First-principles data

According to rev-vdW-DF2, a single niobium solute atom on a substitutional site 0.3 Å below the (101̄1) surface of ruthenium has a Nb z-coordinate relative to the top atoms of the clean slab (positive towards vacuum) of -0.13 Å, an off-site displacement of Nb of 0.19 Å, a nearest Nb–Ru separation of 2.62 Å, a Bader effective charge of Nb of 1.06 e and a maximum relaxation distance of any host atom of 0.05 Å.
At the rev-vdW-DF2 level, niobium replacing one silicon atom in the topmost atomic plane of the cobalt/silicon-terminated (110) surface of CoSi₂ shows a Nb z-coordinate relative to the top atoms of the clean slab (positive towards vacuum) of 0.20 Å, an off-site displacement of Nb of 0.25 Å, a nearest Nb–Co separation of 2.38 Å, a nearest Nb–Si separation of 2.66 Å, a Bader effective charge of Nb of 1.03 e and a maximum relaxation distance of any host atom of 0.12 Å.
At the rev-vdW-DF2 level, Nb_Si in PtSi(011) (Si-terminated, top-plane site) (b < a < c setting) (remark: magnetic, but relaxed without spin) shows a Nb z-coordinate relative to the top atoms of the clean slab (positive towards vacuum) of 0.19 Å, an off-site displacement of Nb of 0.25 Å, a nearest Nb–Pt separation of 2.61 Å, a nearest Nb–Si separation of 2.76 Å, a Bader effective charge of Nb of 1.15 e and a maximum relaxation distance of any host atom of 0.08 Å.